tin(II) iodide (SnI2) (No. 12) / r²SCAN+rVV10 shifted to the HSE06 gap / refractive index at 589 nm (at 38° from c) 3.03 / refractive index at 589 nm (at 40° from a) 3.09 / refractive index at 589 nm (along b) 3.23